Computed values

Task: estimate the HISS result for Ta on Hf's site next to interstitial H in HfZrO4 [Pc] (net spin 0 μB at charge 0 and 1 μB at charge -1, in a metastable form at charge -1) (remark: this method missed its lab check).
Answer: charge-state transition level (0/-) referenced to the VBM 5.36 eV and charge-state transition level (0/-) under the CBM 1.14 eV

Task: estimate the DD-RSH-CAM result for gold in an interstitial position (Auᵢ) in anosovite-type tantalum(V) nitride (remark: a lower state may be missing; spin-orbit coupling matters here, and is left out; less sure for a partly filled d or f shell; this method missed its lab check).
Answer: charge-state transition level (3+/+) referenced to the VBM 0.69 eV and charge-state transition level (3+/+) under the CBM 1.62 eV

Task: estimate the r²SCAN+rVV10 on r²SCAN geometries result for an extra Be atom in organosilicate glass (SiCOH) whose bridges are one-quarter CH₂ (mean of per-cell minimum-energy sites) (remark: not checked against measurements; the glass is a bond-switching model).
Answer: charge-state transition level (2+/0) referenced to the VBM 2.08 eV

Task: estimate the HSE06 result for a phosphorus–tin defect pair (P_Si–Sn_Si) in alpha-quartz silica (energetically preferred configuration in each charge state) (remark: not checked against measurements).
Answer: charge-state transition level (+/0) referenced to the VBM 4.78 eV, pressure coefficient of ε(+1/0) − EV 100 meV/GPa and rate of change with pressure of EC − ET for the (+1/0) level 5 meV/GPa

Q: What does G0W0 from r²SCAN + r²SCAN+rVV10 relaxation energies give for bismuth-site molybdenum (Mo_Bi) in rhombohedral bismuth selenide [R3̄m] (remark: spin-orbit coupling matters here, and is left out; less sure for a partly filled d or f shell; a charge may not be stable; not converged with the cell's size; not checked against measurements)?
A: The charge-state transition level (3+/2+) referenced to the VBM is 0.18 eV.

Q: What does r²SCAN give for a zirconium-site vacancy (V_Zr) in zircon-type ZrSiO₄ (spin magnetic moments of 1 and 0 μB in charge states +1 and 0, respectively) (remark: the spin is unsure; this method missed its lab check)?
A: The charge-state transition level (+/0) referenced to the VBM is 0.36 eV and the charge-state transition level (+/0) under the CBM is 4.87 eV.

Q: What does DD-PBE0 on r²SCAN geometries give for an extra Ag atom in amorphous GeSe (mean over cells' lowest sites) (remark: not checked against measurements; a learned potential made the glass; a charge between them is left out, as it didn't stay on the guest)?
A: The charge-state transition level (+/-) referenced to the VBM is 0.63 eV.

Task: estimate the DD-r²SCAN result for aluminum-site tantalum (Ta_Al) in sapphire (alumina) (spin magnetic moments of 3 and 2 μB in charge states -1 and -2, respectively).
Answer: charge-state transition level (-/2-) referenced to the VBM 9.08 eV and charge-state transition level (-/2-) under the CBM 1.07 eV

Task: estimate the HSE06 result for Rh on Ga's site in zinc-blende GaAs [F-43m] (net spin 1 μB at charge +1 and 2 μB at charge 0) (remark: the spin is unsure).
Answer: charge-state transition level (+/0) referenced to the VBM 0.37 eV and charge-state transition level (+/0) under the CBM 0.98 eV

Task: estimate the HSE06 result for oxygen-site selenium (Se_O) in C-type dysprosium oxide (remark: the host's gap may be too narrow; 4f levels left out).
Answer: charge-state transition level (4+/2+) referenced to the VBM 1.25 eV, charge-state transition level (4+/2+) under the CBM 4.21 eV, charge-state transition level (2+/0) referenced to the VBM 1.89 eV, charge-state transition level (2+/0) under the CBM 3.57 eV, charge-state transition level (0/-) referenced to the VBM 5.14 eV and charge-state transition level (0/-) under the CBM 0.32 eV

Q: What does r²SCAN with HSE06 band edges give for oxygen-site boron (B_O) in cubic lanthanum oxide [Ia3̄] (remark: r2SCAN misplaces the host's 4f levels; a charge may not be stable; the host's gap may be too narrow)?
A: The charge-state transition level (4+/3+) referenced to the VBM is 3.21 eV, the charge-state transition level (4+/3+) under the CBM is 1.71 eV, the charge-state transition level (-/2-) referenced to the VBM is 4.54 eV, the charge-state transition level (-/2-) under the CBM is 0.39 eV, the charge-state transition level (2-/3-) referenced to the VBM is 4.75 eV and the charge-state transition level (2-/3-) under the CBM is 0.17 eV.

Task: estimate the DD-r²SCAN result for an aluminum–beryllium defect pair (Al_C–Be_C) in cubic carbon [Fd3̄m] (energetically preferred configuration in each charge state).
Answer: charge-state transition level (0/-) referenced to the VBM 1.40 eV, pressure coefficient of ε(0/-1) − EV 3 meV/GPa and rate of change with pressure of EC − ET for the (0/-1) level 3 meV/GPa

Task: estimate the HISS result for interstitial H in ZnTe [F-43m] (net spin 1 μB at charge 0 and 0 μB at charge -1) (remark: one charge is never the lowest (negative U); this method missed its lab check).
Answer: charge-state transition level (0/-) referenced to the VBM 0.85 eV and charge-state transition level (0/-) under the CBM 1.77 eV

Task: estimate the r²SCAN result for oxygen-site nitrogen (N_O) in rutile germanium dioxide (spin magnetic moments of 1 and 0 μB in charge states 0 and -1, respectively) (remark: this method missed its lab check).
Answer: charge-state transition level (0/-) referenced to the VBM 1.39 eV and charge-state transition level (0/-) under the CBM 1.11 eV

Q: What does HISS give for As on Zr's site in monoclinic ZrO2 [P21/c] (net spin 0 μB at charge +1 and 1 μB at charge 0) (remark: one charge is never the lowest (negative U); this method missed its lab check)?
A: The charge-state transition level (+/0) referenced to the VBM is 3.46 eV and the charge-state transition level (+/0) under the CBM is 2.68 eV.

Task: estimate the DD-r²SCAN result for titanium-site zinc (Zn_Ti) in rutile titanium dioxide [P4₂/mnm] (total spin moment of 0 μB in the 0 charge state and 1 μB in the -1 charge state, with a metastable structure in the -1 charge state) (remark: one charge is never the lowest (negative U); depends on the cell's size).
Answer: charge-state transition level (0/-) referenced to the VBM 3.09 eV and charge-state transition level (0/-) under the CBM 0.39 eV

Task: estimate the r²SCAN result for a boron–vacancy defect pair (B_Ga–V_Ga) in wurtzite gallium nitride [P6₃mc] (energetically preferred configuration in each charge state) (remark: the spin is unsure; not checked against measurements).
Answer: charge-state transition level (0/-) referenced to the VBM 0.99 eV, pressure coefficient of ε(0/-1) − EV -2 meV/GPa and rate of change with pressure of EC − ET for the (0/-1) level 37 meV/GPa

Q: What does r²SCAN give for a vacancy of Y in cubic Y2O3 [Ia-3] (on the Y site with 6 O neighbours at a mean 2.28 Å, net spin 3 μB at charge +2 and 2 μB at charge +1) (remark: the spin is unsure; one charge would lose its carrier to a band; this method missed its lab check)?
A: The charge-state transition level (2+/+) referenced to the VBM is -0.08 eV and the charge-state transition level (2+/+) under the CBM is 4.75 eV.

Q: What does HSE06 give for freestanding 1T-PtSe₂ monolayer with one Cu adatom (remark: at one charge the adatom has sunk in, nearly as a split interstitial; such values missed their lab check)?
A: The charge-state transition level (0/-) referenced to the VBM is 1.64 eV, the charge-state transition level (0/-) under the CBM is 0.34 eV and the defect level ε(0/-1) with respect to the vacuum level is -4.49 eV.

Task: estimate the HSE06 result for a magnesium–silicon defect pair (Mg_Si–Si_C) in 4H-silicon carbide [P6₃mc] (on the quasi-cubic site of C and the quasi-cubic site of Si, net spin 1 μB at charge +3 and 2 μB at charge +2) (remark: it has rearranged away from the named sites; one charge is never the lowest (negative U)).
Answer: charge-state transition level (3+/2+) referenced to the VBM 1.24 eV and charge-state transition level (3+/2+) under the CBM 1.90 eV

Task: estimate the G0W0 from r²SCAN + r²SCAN+rVV10 relaxation energies result for arsenic-site gadolinium (Gd_As) in monoclinic arsenic triselenide (4e site, 3-fold Se coordination, ⟨d⟩ = 2.42 Å) (remark: not converged with the cell's size; not checked against measurements; 4f levels left out).
Answer: charge-state transition level (2+/0) referenced to the VBM 0.39 eV

Q: What does r²SCAN give for a scandium–hydrogen defect pair (Sc_Hf–Hᵢ) in orthorhombic hafnium oxide [Pca2₁] (energetically preferred configuration in each charge state) (remark: not checked against measurements)?
A: The charge-state transition level (0/2-) referenced to the VBM is 3.46 eV, the pressure coefficient of ε(0/-2) − EV is 9 meV/GPa and the rate of change with pressure of EC − ET for the (0/-2) level is 2 meV/GPa.

Task: estimate the HSE06 result for boron-site potassium (K_B) in zinc-blende boron phosphide (remark: not converged with the cell's size).
Answer: charge-state transition level (+/0) referenced to the VBM 0.79 eV, charge-state transition level (+/0) under the CBM 1.17 eV, charge-state transition level (0/-) referenced to the VBM 1.13 eV, charge-state transition level (0/-) under the CBM 0.83 eV, charge-state transition level (-/2-) referenced to the VBM 1.65 eV and charge-state transition level (-/2-) under the CBM 0.31 eV

Q: What does DD-RSH-CAM give for Mn on Ti's site in tetragonal BaTiO3 [P4mm] (remark: the perfect host is probably unstable at 0 K; less sure for a partly filled d or f shell; this method missed its lab check)?
A: The charge-state transition level (-/2-) referenced to the VBM is 1.94 eV, the charge-state transition level (-/2-) under the CBM is 2.38 eV, the charge-state transition level (2-/3-) referenced to the VBM is 3.65 eV and the charge-state transition level (2-/3-) under the CBM is 0.66 eV.